Simulation summary

Q: What does PBEsol+DMFT at 600 K with a fixed double counting give for Al5Fe6Ga [Cmmm, no. 65]?
A: The proportion of states on the magnetic ions at the poorer edge of the DMFT band gap, defined as 0 if the gap is absent or set by a broad band is 0.00 % and the DMFT average long-lived local moment per Fe atom is 1.59 Bohr magnetons.